Simulation summary

[GGA-PBEsol] ordered PtS0.5Se1.5 (Cm), (010)-oriented surface, 3.7 Å film: average distance from each atom to its closest neighbor = 2.273 angstrom, height difference between the highest and lowest nuclei in the film = 2.815 angstrom, minimum atomic pair distance r_min = 2.212 angstrom
[DFT-LDA] TiTaGe2Si2 (F222), (110)-oriented surface, 6.3 Å film: average distance from each atom to its closest neighbor = 2.450 angstrom, height difference between the highest and lowest nuclei in the film = 5.946 angstrom, minimum atomic pair distance r_min = 2.380 angstrom
[GGA-PBE] BiCu (P63/mmc), (11-20)-oriented surface, 8.8 Å film: average distance from each atom to its closest neighbor = 2.660 angstrom, height difference between the highest and lowest nuclei in the film = 6.530 angstrom, minimum atomic pair distance r_min = 2.595 angstrom
[GGA-PBE] SiO2, slab model of the (110) surface, about 12 Å thick, with S for the outermost O: average distance from each atom to its closest neighbor = 1.650 angstrom, out-of-plane distance between the outermost atoms = 13.40 angstrom, nearest-neighbour distance from a substitution site to the rest of the slab = 1.941 angstrom
[PBE+D3(BJ)] AlIn3Sb2Bi2 (Fmm2), isolated sheet, 2 layers: average distance from each atom to its closest neighbor = 2.907 angstrom, out-of-plane distance between the outermost atoms = 8.624 angstrom, mean interlayer spacing ⟨d⟩ = 4.970 angstrom
[GGA-PBE] PbGe (F-43m), (110)-oriented surface, 9.1 Å film: average distance from each atom to its closest neighbor = 2.777 angstrom, height difference between the highest and lowest nuclei in the film = 7.553 angstrom, minimum atomic pair distance r_min = 2.753 angstrom
[GGA-PBE] ZrVSi (P4/nmm), (001)-oriented surface, 14.5 Å film: average distance from each atom to its closest neighbor = 2.599 angstrom, height difference between the highest and lowest nuclei in the film = 12.12 angstrom, minimum atomic pair distance r_min = 2.530 angstrom
[GGA-PBEsol] WGeSi (P4/nmm), (100)-oriented surface, 9.8 Å film: average distance from each atom to its closest neighbor = 2.578 angstrom, height difference between the highest and lowest nuclei in the film = 8.452 angstrom, minimum atomic pair distance r_min = 2.495 angstrom
[r2SCAN meta-GGA] Sn4GeSeTe4 (R3m), (11-20) surface, 6.5 Å film: average distance from each atom to its closest neighbor = 2.772 angstrom, height difference between the highest and lowest nuclei in the film = 4.327 angstrom, minimum atomic pair distance r_min = 2.518 angstrom
[rev-vdW-DF2] GeC (P63/mmc), isolated sheet, 1 layer: average distance from each atom to its closest neighbor = 1.861 angstrom, out-of-plane distance between the outermost atoms = 0.000 angstrom, a-axis length = 3.224 angstrom
[GGA-PBEsol] TaW6 (C2/m), (001) surface, 14.0 Å film: average distance from each atom to its closest neighbor = 2.673 angstrom, height difference between the highest and lowest nuclei in the film = 12.65 angstrom, minimum atomic pair distance r_min = 2.589 angstrom
[GGA-PBEsol] zinc-blende GaP (F-43m), (110) surface, 7.7 Å film: average distance from each atom to its closest neighbor = 2.330 angstrom, height difference between the highest and lowest nuclei in the film = 6.213 angstrom, minimum atomic pair distance r_min = 2.317 angstrom
[r2SCAN+D3(BJ)] Sn3Se4S2 (P-1), isolated sheet, 1 layer: average distance from each atom to its closest neighbor = 2.634 angstrom, out-of-plane distance between the outermost atoms = 3.187 angstrom, a-axis length = 6.520 angstrom, lattice parameter b = 11.29 angstrom
[r2SCAN meta-GGA] TaVMoO8, sheet: average distance from each atom to its closest neighbor = 1.753 angstrom, out-of-plane distance between the outermost atoms = 4.492 angstrom, a-axis length = 3.694 angstrom, lattice parameter b = 18.95 angstrom, average distance between each Ta atom and its closest neighbour = 1.709 angstrom
[r2SCAN+D3(BJ)] W2MoS5Se (Cm), sheet, 2 layers: average distance from each atom to its closest neighbor = 2.414 angstrom, out-of-plane distance between the outermost atoms = 9.584 angstrom, mean interlayer spacing ⟨d⟩ = 6.295 angstrom
[GGA-PBEsol] Zr3CN2 (P-3m1), (10-10) surface, 11.3 Å film: average distance from each atom to its closest neighbor = 2.179 angstrom, height difference between the highest and lowest nuclei in the film = 9.943 angstrom, minimum atomic pair distance r_min = 2.024 angstrom